Computed values

According to RPBE at r²SCAN's lattice, Nb incorporated on the Hf sublattice next to Si incorporated on the Hf sublattice in baddeleyite-type HfO₂ (charge -1, C1 symmetry, atom: the defect's Si, with 5 O as neighbours) has an Einstein wavenumber ν̃_E in the stiffest direction with the remaining atoms held fixed of 502 1/cm.
At the HSE level, a C-on-Si antisite next to vanadium incorporated on the Si sublattice in 4H-SiC (4H polytype, charge 0, spin 1/2, on the quasi-cubic site of Si and the quasi-cubic site of Si, about C1 symmetry, nucleus: Si with 4 C at 1.87 to 1.89 Å, 3.15 Å from the atom with the most spin) (remark: the isotropic part lacks core polarization) shows an eigenvalue of A(²⁹Si) closest to zero of -21.0 MHz, a ²⁹Si principal hyperfine coupling constant (intermediate in magnitude) of -21.4 MHz and a ²⁹Si principal hyperfine coupling constant of largest magnitude of -26.7 MHz.
At the r²SCAN level, an O atom (bonded to 2 Ga and 2 Zn; to 2 Ga and 1 Zn without the defect; 2.33 Å from the defect) at an O vacancy holding one H (charge +1; as H on metal; the missing O was bonded to 1 Ga and 3 Zn; nearest metals Ga at 1.8 Å, Zn at 2.0 Å, Zn at 2.5 Å, Zn at 2.7 Å and Ga at 3.2 Å) in Ga-Zn-O in the amorphous phase (Ga:Zn at. ratio 1:5) (remark: such values missed their lab check; a learned potential made the glass) shows a nuclear quadrupole coupling constant C_Q of ¹⁷O of -3.75 MHz and an EFG asymmetry parameter η of 0.51.
According to r²SCAN + Kubo-Greenwood on PBEsol geometries, amorphous solid Ru₆₅W₃₅ (melt-quench model, fixed atomic positions) (remark: this method missed its lab check on glasses; a learned potential made the glass) has a ρ_res of 117 micro-ohm cm.